1. CoKN (P6$_{3}$/mmc, #194): r2SCAN meta-GGA magnetization M 0.00 Bohr magnetons per atom
2. P$_{2}$Ru$_{3}$Zn (P-4m2, #115): r2SCAN meta-GGA magnetization M 0.00 Bohr magnetons per atom